Simulation summary

amorphous In-Zn mixed oxide with a molar In-to-Zn ratio of 2:1, O atom (bonded to 2 In and 1 Zn; 3.01 Å from the defect) at an O vacancy (charge 0; the missing O was bonded to 3 In; nearest metals In at 1.6 Å, In at 2.0 Å, In at 2.4 Å, Zn at 3.1 Å and In at 3.5 Å) by r²SCAN (remark: such values missed their lab check; a learned potential made the glass) → ¹⁷O quadrupole coupling constant (C_Q) 4.35 MHz, quadrupolar asymmetry 0.56
amorphous Ga-Zn mixed oxide with a molar Ga-to-Zn ratio of 1:2, O atom (bonded to 2 Ga and 1 Zn; 2.73 Å from the defect) at interstitial H (charge -1; as H on metal; nearest metals Zn at 1.6 Å, Zn at 2.0 Å, Zn at 2.4 Å, Ga at 2.5 Å and Ga at 2.9 Å) by LAK on r²SCAN geometries (remark: such values missed their lab check; a learned potential made the glass; usually not the lowest form at this charge; includes a lasting rearrangement of the glass) → ¹⁷O quadrupole coupling constant (C_Q) 4.29 MHz
amorphous In-Ga mixed oxide with a molar In-to-Ga ratio of 1:1, O atom (neighbours Ga at 1.90 Å (which has 4 O), Ga at 1.97 Å (3 O), In at 2.13 Å (5 O), In at 2.24 Å (4 O); 3.14 Å from the defect) at an O vacancy holding one H (charge -1; as H on metal; the missing O was bonded to 1 In and 2 Ga; nearest metals Ga at 2.0 Å, Ga at 2.2 Å, In at 2.3 Å, In at 2.8 Å and In at 3.5 Å) by HSE06 on r²SCAN geometries (remark: such values missed their lab check; a learned potential made the glass; metals trap two of the electrons, and in HSE06 such forms are almost never as stable as charge +1; includes a lasting rearrangement of the glass) → ¹⁷O quadrupole coupling constant (C_Q) 2.32 MHz, quadrupolar asymmetry 0.42
amorphous In-Zn mixed oxide with a molar In-to-Zn ratio of 1:2, O atom (bonded to 2 In and 1 Zn at 1.95 to 2.10 Å), defect-free, quenched sample 7 by r²SCAN with semicore states (remark: such values missed their lab check; a learned potential made the glass) → ¹⁷O quadrupole coupling constant (C_Q) 4.85 MHz
a-In–Ga–Zn–O with cation ratio In:Ga:Zn = 5:1:6, O atom (bonded to 2 In and 2 Zn at 1.99 to 2.20 Å), defect-free, quenched sample 7 by r²SCAN with semicore states (remark: such values missed their lab check; a learned potential made the glass) → ¹⁷O quadrupole coupling constant (C_Q) 2.15 MHz
a-In–Ga–Zn–O with cation ratio In:Ga:Zn = 5:1:3, O atom (bonded to 2 In and 2 Zn; 3.79 Å from the defect) at an O vacancy with one H 2.4 Å away (charge -1; as H on metal; the missing O was bonded to 2 In, 1 Ga and 1 Zn; the metals nearest to the vacant site are In at 1.5 Å, In at 1.8 Å, Zn at 2.6 Å, Ga at 2.9 Å and Zn at 3.7 Å) by LAK on r²SCAN geometries (remark: such values missed their lab check; a learned potential made the glass; it may ionize in a larger cell; metals trap two of the electrons, and in HSE06 such forms are almost never as stable as charge +1) → ¹⁷O quadrupole coupling constant (C_Q) -2.23 MHz
amorphous InGaZnO4 of low density (5.53 g/cm³), O atom (bonded to 2 In and 1 Ga; 3.90 Å from the defect) at interstitial H (charge -1; as H on metal; nearest metals Ga at 1.5 Å, Ga at 2.7 Å, Ga at 2.8 Å, Ga at 3.2 Å and Zn at 3.3 Å) by LAK on r²SCAN geometries (remark: such values missed their lab check; a learned potential made the glass; usually not the lowest form at this charge; includes a lasting rearrangement of the glass) → ¹⁷O quadrupole coupling constant (C_Q) 5.06 MHz
amorphous In-Ga-Zn oxide (In:Ga:Zn = 2:3:1), O atom (bonded to 1 In and 2 Ga; to 2 In and 2 Ga without the defect; 2.33 Å from the defect) at an O vacancy holding one H (charge -1; as H on metal; the missing O was bonded to 2 In and 2 Ga; nearest metals Ga at 1.8 Å, In at 2.4 Å, Ga at 2.5 Å, In at 3.1 Å and In at 3.3 Å) by r²SCAN (remark: such values missed their lab check; a learned potential made the glass; it may ionize in a larger cell; metals trap two of the electrons, and in HSE06 such forms are almost never as stable as charge +1) → ¹⁷O quadrupole coupling constant (C_Q) 4.84 MHz, quadrupolar asymmetry 0.35